DFT results

GAM predicts that Sc2GeSe4 (Fd-3m) (remark: without LO-TO splitting) has a highest-frequency Γ mode without LO–TO splitting of 251 cm⁻¹.
HSE06 gives PuNTe (P4/nmm) (+2% biaxial strain in the (001) plane) a magnetic moment of 1.15 Bohr magnetons per atom.
EAM (force field) predicts that monoclinic Fe<sub>3</sub>Pd<sub>8</sub> (C2/m, no. 12) has a lowest ω<sub>opt</sub>(Γ) (< 0 if imaginary) of 65.58 cm⁻¹.
PBEsol gives trigonal B<sub>3</sub>NP<sub>2</sub> (P3m1, no. 156) a harmonic average of the effective mass of holes over crystal directions of 0.308 m_e, a G<sub>VRH</sub> of 153.9 GPa, an E<sub>VRH</sub> of 366.6 GPa, an elastic stiffness c11 of 376.6 GPa and an elastic stiffness c12 of 121.8 GPa.
PBEsol predicts that orthorhombic ZrTa<sub>2</sub>Ti<sub>3</sub>Sn<sub>3</sub> (Amm2, no. 38) has an elastic Debye temperature θ<sub>D</sub> of 271.3 K.
PET-OMat-S (machine-learned potential) predicts that monoclinic In<sub>5</sub>GaP<sub>4</sub>Sb<sub>2</sub> (Cm, no. 8) (ε<sub>biax</sub> = +0.8% in the (001) plane) has a volume per atom of 28.8 Å^3/atom.
HSE06 predicts that monoclinic Al<sub>2</sub>In<sub>2</sub>NPAs<sub>2</sub> (C2, no. 5) (remark: doubtful: it includes the strain energy of another functional's geometry) has a ΔH<sub>f</sub> of -0.40 eV/atom.
r2SCAN gives rhombohedral strontium orthovanadate (R-3m, no. 166) ([1-100] axis strained uniaxially by -0.75%) a ⟨ε<sub>⊥</sub>⟩ of 0.202 %.
rVV10 predicts that monoclinic ordered Ba<sub>0.5</sub>Sr<sub>0.5</sub>Tl<sub>2</sub>Te<sub>2</sub> (P2/m, no. 10) has a harmonic average of the effective mass of holes over crystal directions of 0.323 m_e, a G<sub>VRH</sub> of 13.12 GPa, an E<sub>VRH</sub> of 33.46 GPa and a Poisson's ratio ν<sub>H</sub> in the Hill approximation of 0.275.
GLLB-SC gives Al2TiO5 (Pnnm) (+3% biaxial strain in the (010) plane) a calculated band gap E<sub>g</sub> of 6.27 eV.
PBEsol gives zinc-blende Si<sub>0.5</sub>Ge<sub>0.5</sub> ([001] axis strained uniaxially by -1.2%) a volume per atom of 21.1 Å^3/atom.
HSE06 gives monoclinic V<sub>3</sub>W<sub>6</sub>Mo<sub>2</sub> (C2/m, no. 12) a calculated band gap E<sub>g</sub> of 0.00 eV.
HSE06 predicts that cubic Ti<sub>3</sub>GaC (Pm-3m, no. 221) (+3% equibiaxial strain in (001), other strain components zero) has a DOS within ~0.2 eV of E<sub>F</sub> of 0.490 states/eV per atom, a total energy per atom referenced to zero strain of 31.96 meV/atom and an average in-plane stress (tensile positive) of 11.18 GPa.
HSE06 predicts that orthorhombic nickel selenite (Pnma, no. 62) (ε<sub>biax</sub> = -3% in the (001) plane) (remark: not the ground state) has a conduction-band effective mass of 1.18 m_e.
r²SCAN-L predicts that rhombohedral Sc<sub>4</sub>AgNi<sub>2</sub>Zn (R-3m, no. 166) (remark: doubtful: it includes the strain energy of another functional's geometry) has a ΔH<sub>f</sub> of -0.35 eV/atom.
HSE06 predicts that hexagonal cerous oxide (ε<sub>biax</sub> = -1.5% in the (11-20) plane) has a maximum local spin moment of 0.971 μ_B.